Within HSE06 on r²SCAN geometries, an In atom (bonded to 5 O and 1 H; to 6 O without the defect; 2.02 Å from the defect) at an O vacancy holding one H (charge +1; as H on metal; the missing O was bonded to 2 In and 2 Ga; nearest metals Ga at 2.0 Å, In at 2.0 Å, In at 2.2 Å, Ga at 2.5 Å and Ga at 3.7 Å) in amorphous In-Ga-O with In:Ga = 2:1 (remark: such values missed their lab check, which had only other elements; a learned potential made the glass) is found to have a ¹¹⁵In quadrupolar coupling constant C_Q of -121 MHz.

An In atom (bonded to 6 O at 2.10 to 2.40 Å) in amorphous multicomponent oxide with In, Ga and Zn cations in a mole ratio of 4:1:1 (melt-quench model no. 5, without defects) was studied in r²SCAN with semicore states (remark: such values missed their lab check, which had only other elements; a learned potential made the glass), where its ¹¹⁵In quadrupolar coupling constant C_Q equals -119 MHz.

Within DFT (r2SCAN), an In atom (neighbours O at 2.10, 2.12, 2.16 and 2.21 Å; H at 1.90 Å; nearest metal In at 3.28 Å; 1.9 Å from the defect) at interstitial H (charge -1; as H on metal; nearest metals In at 1.9 Å, In at 2.0 Å, In at 2.8 Å, In at 3.0 Å and In at 3.3 Å) in amorphous In2O3 (remark: such values missed their lab check, which had only other elements; a learned potential made the glass; usually not the lowest form at this charge; the sign means little, as η is near 1) is found to have a ¹¹⁵In quadrupolar coupling constant C_Q of -172 MHz and an EFG asymmetry parameter η of 0.98.

An In atom (bonded to 6 O at 2.10 to 2.62 Å) in amorphous In-Ga-O with In:Ga = 1:5 (melt-quench model no. 5, without defects) was studied in LAK on r²SCAN geometries (remark: such values missed their lab check, which had only other elements; a learned potential made the glass), where its ¹¹⁵In quadrupolar coupling constant C_Q equals 220 MHz.

An In atom (bonded to 4 O and 1 H; to 5 O without the defect; 2.02 Å from the defect) at an O vacancy holding two H (charge +2; as one H on metal and a hydroxyl; the missing O was bonded to 2 In and 2 Zn; nearest metals In at 2.1 Å, In at 2.1 Å, Zn at 2.2 Å, Zn at 2.5 Å and Ga at 3.4 Å) in InGaZnO₄ quenched into the amorphous state at 3 K ps⁻¹ was studied in DFT (r2SCAN) (remark: such values missed their lab check, which had only other elements; a learned potential made the glass), where its ¹¹⁵In quadrupolar coupling constant C_Q equals -264 MHz and its EFG asymmetry parameter η equals 0.51.

An In atom (bonded to 6 O at 2.15 to 2.21 Å) in amorphous In-Ga-O with In:Ga = 3:1 (melt-quench model no. 8, without defects) was studied in r²SCAN with semicore states (remark: such values missed their lab check, which had only other elements; a learned potential made the glass; the sign means little, as η is near 1), where its ¹¹⁵In quadrupolar coupling constant C_Q equals -114 MHz.

Within LAK on r²SCAN geometries, an In atom (bonded to 5 O; 3.68 Å from the defect) at interstitial H (charge +1; as a hydroxyl; nearest metals Zn at 2.4 Å, In at 2.6 Å, In at 2.7 Å, In at 2.8 Å and Zn at 2.8 Å) in amorphous In-Zn-O with In:Zn = 5:1 (remark: such values missed their lab check, which had only other elements; a learned potential made the glass) is found to have a ¹¹⁵In quadrupolar coupling constant C_Q of 210 MHz.

An In atom (bonded to 6 O; 3.72 Å from the defect) at an O vacancy holding two H (charge +2; as one H on metal and a hydroxyl; the missing O was bonded to 2 Ga and 1 Zn; nearest metals Ga at 1.8 Å, Zn at 1.9 Å, Ga at 2.8 Å, Ga at 3.2 Å and In at 3.5 Å) in amorphous multicomponent oxide with In, Ga and Zn cations in a mole ratio of 10:1:1 was studied in LAK on r²SCAN geometries (remark: such values missed their lab check, which had only other elements; a learned potential made the glass), where its ¹¹⁵In quadrupolar coupling constant C_Q equals 179 MHz.

Within HSE06 on r²SCAN geometries, an In atom (with a share of the trapped electrons; neighbours O at 2.16, 2.25, 2.28 and 2.31 Å; nearest metal Zn at 3.08 Å; 3.91 Å from the defect) at interstitial H (charge -1; as a hydroxyl; nearest metals In at 2.6 Å, In at 2.7 Å, Ga at 2.7 Å, In at 2.8 Å and In at 3.0 Å) in amorphous multicomponent oxide with In, Ga and Zn cations in a mole ratio of 2:1:2 (remark: such values missed their lab check, which had only other elements; a learned potential made the glass; it may ionize in a larger cell; metals trap two of the electrons, and in HSE06 such forms are almost never as stable as charge +1; includes a lasting rearrangement of the glass) is found to have a ¹¹⁵In quadrupolar coupling constant C_Q of 213 MHz and an EFG asymmetry parameter η of 0.55.

Within r²SCAN with semicore states, an In atom (bonded to 6 O at 2.12 to 2.25 Å) (the higher in coupling of 2 such) in amorphous multicomponent oxide with In, Ga and Zn cations in a mole ratio of 3:1:1 (melt-quench model no. 7, without defects) (remark: such values missed their lab check, which had only other elements; a learned potential made the glass) is found to have a ¹¹⁵In quadrupolar coupling constant C_Q of -114 MHz.

Within LAK on r²SCAN geometries, an In atom (with a share of the trapped electrons; neighbours O at 2.18, 2.18, 2.18 and 2.31 Å; nearest metal In at 2.84 Å; 3.67 Å from the defect) at an O vacancy holding one H (charge -1; as H on metal; the missing O was bonded to 1 In, 1 Ga and 1 Zn; nearest metals Zn at 1.9 Å, Ga at 1.9 Å, In at 2.2 Å, Ga at 3.2 Å and In at 3.7 Å) in amorphous multicomponent oxide with In, Ga and Zn cations in a mole ratio of 3:2:1 (remark: such values missed their lab check, which had only other elements; a learned potential made the glass; metals trap two of the electrons, and in HSE06 such forms are almost never as stable as charge +1) is found to have a ¹¹⁵In quadrupolar coupling constant C_Q of -268 MHz and an EFG asymmetry parameter η of 0.30.

An In atom (bonded to 6 O; to 5 O without the defect; 3.51 Å from the defect) at interstitial H (charge -1; as H on metal; nearest metals Zn at 1.7 Å, In at 1.9 Å, In at 2.7 Å, In at 3.1 Å and In at 3.2 Å) in amorphous In-Zn oxide (In:Zn = 2:1) was studied in LAK on r²SCAN geometries (remark: such values missed their lab check, which had only other elements; a learned potential made the glass; usually not the lowest form at this charge), where its ¹¹⁵In quadrupolar coupling constant C_Q equals -197 MHz.